1. MoRu5Co (space group P3m1): WC D(E) averaged from about 0.4 eV below to about 0.4 eV above E_F 0.974 states/eV per atom, spin polarization near E_F -1.62 %, max. atomic spin moment m_s 1.136 μB
2. ordered Ta0.5Nb1.5C (space group No. 31), V_C^{0} (next to 4 Nb and 2 Ta), 24-atom cell: r2SCAN+SOC D(E) averaged from about 0.4 eV below to about 0.4 eV above E_F 0.473 states/eV per atom
3. Mn5NiCo4 (space group No. 123): r²SCAN D(E) averaged from about 0.4 eV below to about 0.4 eV above E_F 0.652 states/eV per atom, spin polarization near E_F 68.41 %, max. atomic spin moment m_s 3.474 μB
4. Zr6TiVN2 (space group Cm): BEEF-vdW D(E) averaged from about 0.4 eV below to about 0.4 eV above E_F 0.998 states/eV per atom
5. Sc6CoNiIn4 (space group I4/mmm): WC D(E) averaged from about 0.4 eV below to about 0.4 eV above E_F 0.733 states/eV per atom
6. Ag3Cu4 (space group No. 146), V_Ag^{0}, 28-atom cell: GGA-PBEsol D(E) averaged from about 0.4 eV below to about 0.4 eV above E_F 0.296 states/eV per atom
7. Ca2Cu4Zn3Al (space group No. 115), V_Zn^{0} (5-fold site), 30-atom cell: SOGGA11 D(E) averaged from about 0.4 eV below to about 0.4 eV above E_F 0.447 states/eV per atom
8. Sc5Ni2Sn (space group No. 69): HSE D(E) averaged from about 0.4 eV below to about 0.4 eV above E_F 0.812 states/eV per atom
9. Ag2Sn3GeTe6 (space group P-1), neutral O interstitial, 36-atom cell: r²SCAN D(E) averaged from about 0.4 eV below to about 0.4 eV above E_F 0.319 states/eV per atom
10. Fe2NiGa (space group F-43m): GGA-PBEsol D(E) averaged from about 0.4 eV below to about 0.4 eV above E_F 0.685 states/eV per atom, spin polarization near E_F -25.18 %, max. atomic spin moment m_s 2.631 μB
11. CuZn2Al (space group No. 139), Cu_Al^{0}, 36-atom cell: GGA-PBEsol D(E) averaged from about 0.4 eV below to about 0.4 eV above E_F 0.330 states/eV per atom
12. Mo2Ir3Co3 (space group P-6m2): r2SCAN+rVV10 D(E) averaged from about 0.4 eV below to about 0.4 eV above E_F 0.600 states/eV per atom, spin polarization near E_F -7.97 %, max. atomic spin moment m_s 1.453 μB
13. SnCd3TeSe3 (space group No. 42): r²SCAN D(E) averaged from about 0.4 eV below to about 0.4 eV above E_F 0.145 states/eV per atom
14. NbVSb4 (space group Cm): AM05 D(E) averaged from about 0.4 eV below to about 0.4 eV above E_F 0.382 states/eV per atom
15. BaSrPbGe (space group No. 5): AM05 D(E) averaged from about 0.4 eV below to about 0.4 eV above E_F 0.414 states/eV per atom
16. Sr3YIr8 (space group Cm), neutral He interstitial, 36-atom cell: GGA-PBEsol D(E) averaged from about 0.4 eV below to about 0.4 eV above E_F 0.786 states/eV per atom
17. PdGeSe4 (space group P-1), Ga substituting for Ge, 1 in 6: rev-vdW-DF2 D(E) averaged from about 0.4 eV below to about 0.4 eV above E_F 0.409 states/eV per atom
18. Sr6TaO8 (space group No. 225), Pb_Sr, 1 in 12: GGA-PBEsol D(E) averaged from about 0.4 eV below to about 0.4 eV above E_F 0.087 states/eV per atom
19. Hf7TiC2N2 (space group No. 25), W_Hf (site 4 of 5), 1 in 21: r²SCAN D(E) averaged from about 0.4 eV below to about 0.4 eV above E_F 0.430 states/eV per atom
20. Sr9In3O2 (space group No. 164): HSE D(E) averaged from about 0.4 eV below to about 0.4 eV above E_F 0.692 states/eV per atom
21. RuFeCoGa (space group No. 216), Zn_Co, 25% Zn: r2SCAN+SOC D(E) averaged from about 0.4 eV below to about 0.4 eV above E_F 0.356 states/eV per atom, net spin magnetisation per cell 17.75 μB, max. atomic spin moment m_s 3.046 μB, maximum on-site orbital magnetic moment (absolute value) 0.052 μB
22. Ta10Ga6N (space group No. 162): r2SCAN+SOC (remark: doubtful: the average over energy may be far from the value at the Fermi level itself, and can even change the other way) D(E) averaged from about 0.4 eV below to about 0.4 eV above E_F 0.364 states/eV per atom
23. Ti3Sn (space group Pm-3m), Mo substituting for Sn, 1 in 8: HSE D(E) averaged from about 0.4 eV below to about 0.4 eV above E_F 0.850 states/eV per atom
24. TiTaMoRu (space group F-43m), neutral Ta-on-Ti antisite, 32-atom cell: SG4 D(E) averaged from about 0.4 eV below to about 0.4 eV above E_F 0.635 states/eV per atom
25. CaRhZn (space group No. 12), Ag_Zn, 1 in 12: r2SCAN+D3(BJ) D(E) averaged from about 0.4 eV below to about 0.4 eV above E_F 0.529 states/eV per atom
26. Nb2Ru6B (space group No. 225), W_Nb, 1 in 8: optB86b-vdW (remark: doubtful: the average over energy may be far from the value at the Fermi level itself, and can even change the other way) D(E) averaged from about 0.4 eV below to about 0.4 eV above E_F 0.704 states/eV per atom
27. Zr6NO2 (space group No. 58), V_N^{0}, 36-atom cell: GGA-PBEsol D(E) averaged from about 0.4 eV below to about 0.4 eV above E_F 0.608 states/eV per atom
28. RuAgCuO4 (space group No. 74), Ir_Ru, 1 in 4: r²SCAN D(E) averaged from about 0.4 eV below to about 0.4 eV above E_F 0.285 states/eV per atom, spin polarization near E_F -7.40 %, net spin magnetisation per cell 6.923 μB, max. atomic spin moment m_s 1.579 μB
29. ThSi2-type YSi2, Ta_Y, 25% Ta: PBEsol+SOC D(E) averaged from about 0.4 eV below to about 0.4 eV above E_F 0.374 states/eV per atom
30. RhCo3 (space group No. 166): DFT-LDA D(E) averaged from about 0.4 eV below to about 0.4 eV above E_F 1.426 states/eV per atom, spin polarization near E_F -26.30 %, max. atomic spin moment m_s 1.651 μB
31. Y2Ir6AlB3 (space group P-6m2): DFT-LDA D(E) averaged from about 0.4 eV below to about 0.4 eV above E_F 0.397 states/eV per atom
32. AuAl (space group No. 62): N12 D(E) averaged from about 0.4 eV below to about 0.4 eV above E_F 0.242 states/eV per atom